Computed values

Calculations on the (001) surface of Ba4Ti3O10 in I4/mmm (ending in BaO over TiO2, from the bulk band edges) with HSE06 yield a conduction band minimum below the vacuum level of 0.54 eV. With r²SCAN, we obtain for the (100) surface of TiV2N in P4/nmm (ending in TiV2N over TiV2N) an E_surf of 2.70 J/m2. With r²SCAN, we obtain for a random alloy of LaGdO3 in P-3m1 a site-averaged size of the atomic-sphere spin moment on gadolinium of 6.84 μB. With r2SCAN+rVV10 with HSE06 band edges, we obtain for nitrogen replacing oxygen in orthorhombic Hg2GeO4 in Fddd, #70 a luminescence band width at 300 K for capture of a hole by the defect with charge -1 of 0.43 eV. With r²SCAN, we obtain for a (11-20)-oriented surface of rhombohedral In6WO12 in R-3, #148 (top layer In, then O, O, In and O) a surface LUMO depth below the bulk conduction band minimum of 0.16 eV and an isotropic surface stress f (tensile positive) of 0.5 N/m. With r²SCAN, we obtain for a neutral dysprosium vacancy in rock-salt DyAs (in the dysprosium-rich limit) a defect formation energy (no ionic relaxation) of 6.98 eV. With HSE06, we obtain for Hf on Y's site next to Hf on Y's site in cubic Y2O3 in Ia-3 a total magnetic moment in charge state +2 of 0 μB, a total magnetic moment in charge state +1 of 1 μB, a total magnetic moment in charge state 0 of 0 μB and a total magnetic moment in charge state -1 of 1 μB. Calculations on a strontium vacancy in tetragonal SrTiO3 with HSE06 (remark: sensitive to the host's soft mode; the perfect host can distort, which the reference lacks; shallow levels aren't counted) yield a min. stable charge state of -2 e. With r2SCAN+rVV10, we obtain for BiSb3Te6 in Cm an energy above hull (E_hull) of 0.0 meV/atom, an atomisation energy per atom of 2.76 eV per atom, a crystal density of 6.66 g/cc and a formation energy per atom including spin-orbit coupling of -0.141 eV per atom. With r2SCAN+rVV10 with HSE06 band edges, we obtain for Se on Zn's site in CdZn3Se4 in Amm2 (site 4e at 0.5 0.25 0.25) (remark: further charges may be stable) a number of unpaired electrons (q = +2) of 0.00, a number of unpaired electrons (q = +1) of 1, a number of unpaired electrons (q = 0) of 0.00 and a number of unpaired electrons (q = -2) of 0.00. Calculations on an oxygen self-interstitial in grossite CaAl4O7 (at the chemical potential limit most favorable to the defect) with r2SCAN with HSE06 band edges (remark: further charges may be stable) yield a defect formation energy at the valence band maximum (q = 0) of 2.42 eV, a defect formation energy at the valence band maximum (q = -1) of 4.92 eV and a defect formation energy at the valence band maximum (q = -2) of 7.83 eV. With HSE06, we obtain for a (100)-oriented surface of tetragonal Ba4Sn3O10 in I4/mmm, #139 (top layer Ba4Sn3O10, then Ba4Sn3O10, from the bulk band edges) an ionization energy of 5.56 eV.